DFT results

crystal, case, functional, remark, binding energy (positive if bound) relative to a free H atom and a free OH radical (charge 0 before and after) [eV], binding energy (positive if bound) relative to a free H atom and a free OH radical (Fermi level at the VBM of Si) [eV], binding energy (positive if bound) relative to a free H atom and a free OH radical (Fermi level at mid-gap of Si) [eV], binding energy (positive if bound) relative to a free H atom and a free OH radical (Fermi level at the CBM of Si) [eV]
a regular Si-Si bond with added H and OH near the interface of SiO2 on Si(001), 0.2 Å into the amorphous SiO2 from interface 2, HISS, one site in one model; a lower structure may be missing; its depth differs with its charge; not checked against measurements, 5.41, 5.41, 5.41, 5.41